Simulation summary

| Formula | Case | Theory | Remark | Log10 of the uptake rate on Ru(0001) over that on SiOCH (150 °C) | Log10 of the uptake rate on Ru(0001) over that on SiOCH (250 °C) | Log10 of the uptake rate on Ru(0001) over that on SiOCH (350 °C) |
|---|---|---|---|---|---|---|
| bare Ru(0001) versus methylated amorphous SiO2 (a model of SiOCH), with 2.8 Si-CH3 and 1.4 OH per nm² | initial uptake of bis(cyclopentadienyl)ruthenium after the inhibitor butanal (100 Pa; a layer with a one-molecule gap in each cell wherever it stays), precursor at 10 Pa | transition-state theory on r2SCAN+rVV10 (no better than guessing on published processes) | this method missed its lab check on sticking probabilities; first steps on ideal surfaces, not a film's selectivity; one patch of a glass that a learned potential made; the slab may have a lower form; this approach missed its lab check on selectivity; uptake on Ru(0001) may be too high; uptake on SiOCH may be too low | 23.9 | 19.2 | 16.1 |